First-principles data

compound, symmetry, case, functional, remark, workfunction [eV], expt.
BaCu2Si (1 0 0), Pmmn, 12.5 Å film, rev-vdW-DF2, -, 3.13, -
TiNbV (1 1 0), P4/nmm, 8.9 Å film, LDA, -, 4.74, -
3R-CaGe2 (11-20), -, 5.9 Å film, r2SCAN, -, 3.64, -
Nb2CrMn, Fm-3m, "(110) surface, 10.8 Å film", LDA, -, 4.80, -
Y2RhGa3, P63/mmc, "(10-10) surface, 9.4 Å film", PBEsol, -, 3.12, -
ZrTi2Nb6 (0 1 0), C2/m, 4.6 Å film, r2SCAN, -, 4.31, -
Fe2CuAl3, -, "(110) film, about 8 Å thick, with Au for the outermost Cu", r2SCAN, -, 4.85, -
Hf2CN (1 1 0), P4/nmm, 6.8 Å film, PBEsol, -, 2.97, -
WMo, -, "film with its surfaces parallel to the (100) planes, about 8 Å thick, with Ru for the outermost Mo", HSE06, -, 4.05, -
Nb3MoRu, Cmcm, "(001) surface, 9.0 Å film", r²SCAN+SOC, -, 4.41, -
Mg3Hf2 (11-20), R-3m, 9.5 Å film, LDA, -, 3.04, -
ZrS (1 0 0), P4/nmm, 16.1 Å film, LDA, -, 3.26, -
Ta4NbMo5 (1 1 0), P4/mmm, 9.0 Å film, PBEsol, -, 4.63, -
Mg5Pd6Sn (0 0 1), P2/m, 6.6 Å film, HSE03, -, 4.15, -
Ir2Ni, Pnma, "(001) surface, 11.8 Å film", HISS, -, 5.17, -
hcp Co (0001), P63/mmc, 6.0 Å film, PBEsol+SOC, -, 5.14, "work function = 5.2 eV (single crystal, (0001) face, angle-resolved photoemission)"
MgRh2Si, Fm-3m, "(110) surface, 10.5 Å film", MVS, -, 4.29, -
WFe2Al (1 1 0), P4/mmm, 8.1 Å film, HSEsol, -, 4.97, -
HfCuSi2, P4/nmm, "(100) surface, 5.5 Å film", r²SCAN+SOC, -, 4.43, -
CaYRh4Sn2 (11-20), P-6m2, 4.4 Å film, HSE06, -, 3.64, -
ZrRhGa (10-10), P-62m, 12.5 Å film, r²SCAN+SOC, -, 4.02, -
Ba3O2 (1 1 0), I41md, 10.9 Å film, HSE06, doubtful, 1.97, -
SrAg2GaSn (0 1 0), Imm2, 6.7 Å film, r²SCAN+SOC, -, 3.79, -
MgIrP (1 0 0), Pnma, 9.5 Å film, PBEsol, -, 4.49, -